Computed values

| compound | space group | method | mean electron mass [electron masses] |
|---|---|---|---|
| Ba2HgMgO4 | P4/mmm, no. 123 | optB88-vdW | 0.70 |